Computed values

Q: What does rev-vdW-DF2 give for the band of the O-H stretch of hydrogen-bonded OH bonded to Si (the higher in wavenumber of 2 such; 2 modes per cell) at the reacting site before the step O-H* + (O)2Hf(C5H5)(NMe2)* → (O)3Hf(C5H5)* + HNMe2 (earlier: HfCp(NMe2)3 binds at O-H and loses NMe2 as HNMe2, then the grafted group loses NMe2 as HNMe2 to another O-H) on amorphous SiO2 with 4.1 OH per nm² (1.5 nm² cell) (remark: such values missed their lab check in r2SCAN+rVV10; one small patch, and a learned potential made the glass)?
A: The intensity-weighted centroid of the harmonic frequencies is 3449 cm⁻¹.